First-principles data

Calculations on the aluminum-lithium pair (Al(Ga)–Li(Ga)) in gallium(III) nitride (GaN) (net spin moment: 3 μB for charge +1, 2 μB for charge 0) with HSE06 (remark: the same atoms are lower as another defect; the spin is unsure) yield a (1+/0) CTL above the VBM of 0.05 eV and a (1+/0) CTL below the CBM of 3.16 eV.
Calculations on RhCl(CO)<sub>2</sub>(ads) → RhCl(CO)(ads) + CO(ads) on Si-covered Rh(211), initial Si coverage 3.7 atoms nm⁻² (surface cell area 1.07 nm²) with rev-vdW-DF2 (remark: this method missed its lab check on clean surfaces' barriers; the clean surface's value is doubtful) yield an E_TS(covered) − E_TS(clean), both relative to the gas phase of -0.10 eV.